First-principles data

Ta2NbWO6 (space group R3) was studied in PET-MAD-S 1.6 (machine-learned potential) (remark: doubtful: the cell and its end members may not have kept one structure), where its mixing enthalpy with respect to R3 Nb<sub>3</sub>WO<sub>6</sub> and R3 Ta<sub>3</sub>WO<sub>6</sub> equals -14.71 meV per atom.

TaNb<sub>2</sub>WO<sub>6</sub> (space group R3) was studied in PBEsol (remark: doubtful: the cell and its end members may not have kept one structure), where its mixing enthalpy with respect to R3 Nb<sub>3</sub>WO<sub>6</sub> and R3 Ta<sub>3</sub>WO<sub>6</sub> equals -1.246 meV per atom.